Ga9Pd2Yb3 [Immm, no. 71] by DFT (r2SCAN) => mean imaginary dielectric constant ε₂ due to interband transitions at wavelengths of 800 to 2500 nm 40